According to optB88-vdW//rev-vdW-DF2, the reaction N2H4* → 2 NH2* on Mo(110) precovered with 1.1 C6H6 per nm² (1.75 nm² cell) (remark: the same calculation in rev-vdW-DF2 missed its lab check on clean surfaces' barriers) has an activation energy from the adsorbed reactant of 0.37 eV and an activation barrier for the back reaction starting from separately adsorbed products of 3.16 eV. According to RPBE//rev-vdW-DF2, SiClF* ⟶ SiCl* + F* on the Si-terminated ZrSi$_{2}$(021) surface (c < a < b) has an activation energy from the adsorbed reactant of 0.67 eV. According to optB88-vdW//rev-vdW-DF2, the reaction Pt(MeCp)(CH3)3* → Pt(MeCp)(CH3)2* + CH3* on Pt(111) (remark: the same calculation in rev-vdW-DF2 missed its lab check; only an estimate, as no saddle converged) has an activation energy from the adsorbed reactant of 0.51 eV and an apparent activation energy relative to the gas-phase reactant of -0.98 eV. At the RPBE//rev-vdW-DF2 level, the surface reaction Si$_{3}$H$_{8}$* → SiH$_{3}$SiHSiH$_{3}$* + H* on silicon-terminated Mo$_{3}$Si(110) precovered with 3.7 N(CH$_{3}$)$_{2}$/nm² (in-plane cell area 1.35 nm²) (remark: the layer rearranges into a higher form than its reference, and a lower one may exist; an adsorbate has partly split; the search may have missed a lower arrangement of the layer) shows an activation energy from the adsorbed reactant of 0.14 eV and an activation barrier for the back reaction starting from separately adsorbed products of 0.56 eV. According to RPBE//rev-vdW-DF2, scission of surface-bound CH$_{3}$N(CH$_{3}$)CH$_{2}$CHN(CH$_{3}$)CH$_{3}$ into surface-bound CH$_{3}$N(CH$_{3}$)CH$_{2}$CH and N(CH$_{3}$)$_{2}$ on the Co/Si termination of CoSi$_{2}$(110) has an activation energy from the adsorbed reactant of 0.88 eV. According to optB88-vdW//rev-vdW-DF2, the reaction Ru(PF3)* → Ru* + PF3* on Al/Ru-terminated RuAl(110) (remark: the same calculation in rev-vdW-DF2 missed its lab check) has an activation energy from the adsorbed reactant of 0.29 eV. According to rev-vdW-DF2, the elementary step cyclo[C(CHCH$_{3}$)CHCHCHCH]_ads → cyclo[C(CHCH$_{2}$)CHCHCHCH]_ads + H_ads at the Al-terminated NiAl(100) surface (remark: this method missed its lab check; the barrier may be too low, as DFT didn't follow the whole path) has an activation energy from the adsorbed reactant of 0.90 eV and an apparent activation energy relative to the gas-phase reactant of -2.47 eV. At the optB88-vdW//rev-vdW-DF2 level, the surface reaction Ta(CH$_{3}$)$_{3}$Cl$_{2}$(a) → Ta(CH$_{3}$)$_{2}$Cl$_{2}$(a) + CH$_{3}$(a) on Al-terminated Al$_{3}$Ta(110) with Ta preadsorbed at 17.9 atoms nm⁻² (in-plane cell area 1.4 nm²) (remark: the same calculation in rev-vdW-DF2 missed its lab check on clean surfaces' barriers; it may split as it lands; DFT didn't follow the whole path; further bonds break past the saddle) shows an activation energy from the adsorbed reactant of 0.36 eV. According to optB88-vdW//rev-vdW-DF2, the reaction AlCpCl* → Al(Cp)* + Cl* on Al-terminated Ni2Al3(10-11) (remark: the same calculation in rev-vdW-DF2 missed its lab check; the saddle has no imaginary mode on a rigid slab; the saddle is mainly another motion than the bond's breaking) has an activation energy from the adsorbed reactant of 0.19 eV. According to optB88-vdW//rev-vdW-DF2, Rh(acac)(CO)$_{2}$(a) → Rh(CO)$_{2}$(a) + acac(a) on Al-covered Rh(211), 5.6 Al per nm² (1.78 nm² cell, acac: acetylacetonate) (remark: the same calculation in rev-vdW-DF2 missed its lab check on clean surfaces' barriers; it may split as it lands; the barrier may be too high, as the path starts above the reactants' lowest state; further bonds break past the saddle) has an activation energy from the adsorbed reactant of 1.64 eV. At the optB88-vdW//rev-vdW-DF2 level, CH$_{3}$CHCHNCH$_{3}$* → CH$_{3}$CCHNCH$_{3}$* + H* on Al/Cu-terminated θ-CuAl$_{2}$(101) (remark: the same calculation in rev-vdW-DF2 missed its lab check) shows an activation energy from the adsorbed reactant of 1.01 eV. According to rev-vdW-DF2, HI* → H* + I* on mixed Al/Ir-terminated IrAl(110), I-precovered at 4.9 per nm² (in-plane cell area 1.02 nm²) (remark: this method missed its lab check on clean surfaces' barriers) has an activation energy from the adsorbed reactant of 0.14 eV and an activation barrier for the back reaction starting from separately adsorbed products of 1.14 eV.